Crystal & Symmetry & System & Theory & Result \\
\hline
rhombohedral CrCl3 & R-3 & sheet, 1 layer & HSE06 & largest spin moment on one atom 2.777 μB \\
ordered Hf$_{0.5}$Zr$_{0.5}$STe & C2/m & - & r²SCAN+D3(BJ) & volume 26.3 Å³ per atom \\
Lu2Ir2O7 & Fd-3m & S substituting for O (next to 4 Lu), 1 in 28 & r2SCAN & density of states within about 0.4 eV of the Fermi level 0.405 states/eV per atom \\
CdZn5O6 & P31m & - & HSE06 & computed widest gap near the Fermi level 2.106 eV; computed gap between filled and empty levels 2.106 eV \\
AuNiSn$_{3}$ & P2$_{1}$/c & - & SevenNet-0 (machine-learned potential) & bulk modulus 66 GPa \\
BaF$_{6}$Mn & R-3m & - & AM05 & magnetic moment 0.38 μB per atom \\
CaIn$_{3}$ & P6$_{3}$/mmc & neutral Ca vacancy, Ca-rich limit, 24-atom supercell & PBEsol & formation energy 1.90 eV \\
Lu4Co2Sn5 & C2/m & - & HSEsol & density of states within about 0.4 eV of the Fermi level 0.393 states/eV per atom \\